Computed values

Bi3LaO4I4(010) surface (space group #38) by band alignment (HSE06, as a correction to r2SCAN+rVV10) → barrier height min(Φe, Φh) from InP at the HSE06 level 0.53 eV, HSE06 conduction band offset relative to InP 0.53 eV, valence-band discontinuity ΔEv seen by holes from InP (HSE06 hybrid functional) 0.54 eV